We ran r2SCAN meta-GGA on hexagonal Cs₃Sb in P6₃/mmc and found that its computed band gap is 0.32 eV. In experiments on Cs3Sb (cubic, approximately NaTl type), the band gap is 1.6 eV (p-type). We ran DFT (PBEsol) on monoclinic ReTcB₄ in C2/m and found that its computed band gap is 0.00 eV. When cubic Mn₃ZnN in Pm3̄m is calculated with SCAN (remark: not the ground state), the computed band gap is 0.00 eV. When orthorhombic AgAuS in Fddd ((001)-plane biaxial strain: +1.2%) is calculated with DFT (PBEsol) (remark: doubtful: the gap is so narrow that the bands may be crossed or inverted), the computed band gap is 0.12 eV.